formula	symmetry	functional	result
barium iron silver phosphide BaFeAgP	P4/nmm, no. 129	DFT-r2SCAN	mean Bader atomic volume of barium 27.5 Å³; mean Bader atomic volume of iron 12.1 Å³; mean Bader atomic volume of silver 26.9 Å³; mean Bader atomic volume of phosphorus 24.0 Å³
strontium iridium germanide SrIr$_{3}$Ge$_{7}$	R-3c, no. 167	DFT-r2SCAN	calculated band gap E$_{g}$ 0.00 eV
Ni$_{2}$O$_{6}$PoRb$_{2}$	C2/m, no. 12	r2SCAN+U	Ni-projected spin moment magnitude from a calculation with spin-orbit coupling 1.70 μ_B
chromium manganese iridium silicide CrMnIrSi	F-43m, no. 216	DFT-r2SCAN	modulus of elasticity in shear 97.5 GPa; elastic modulus 252 GPa; Poisson ratio (ν) 0.29; theoretical density 10.6 g cm⁻³; bulk modulus 201 GPa; universal anisotropic index 0.54
rubidium lithium manganese chloride Rb$_{3}$LiMn$_{2}$Cl$_{9}$	P-3m1, no. 164	r2SCAN+U+rVV10	magnetic moment at the Mn site 4.18 μ_B
yttrium iridium silicide Y$_{4}$IrSi$_{3}$	Pmm2, no. 25	DFT-r2SCAN	enthalpy of formation -0.90 eV per atom
lanthanum platinum germanide La$_{3}$PtGe$_{2}$	Pnma, no. 62	DFT-r2SCAN	La 5d electron count per atom (filled states) 2.0; occupied La 5d band center relative to the Fermi level -2.09 eV; La 4f electron count per atom (filled states) 0.2; occupied La 4f band center relative to the Fermi level -1.64 eV; Pt 5d electron count per atom (filled states) 8.8; occupied Pt 5d band center relative to the Fermi level -3.70 eV
F$_{12}$PdSb$_{2}$	P-1, no. 2	r2SCAN+rVV10	electron effective mass along b 2.4 m0; effective electron mass at 18° to the a* axis 49 m0